Simulation summary

| compound | symmetry | method | result |
|---|---|---|---|
| PrCrO3 | Pnma, No. 62 | r2SCAN+U | Bader volume averaged over Pr sites 16.1 Å³; Bader volume averaged over Cr sites 7.4 Å³; Bader volume averaged over O sites 11.6 Å³ |
| RaAl2Sb2O7 | R32, No. 155 | r2SCAN | Bader volume averaged over Ra sites 30.4 Å³; Bader volume averaged over Al sites 3.5 Å³; Bader volume averaged over Sb sites 24.2 Å³; Bader volume averaged over O sites 18.2 Å³ |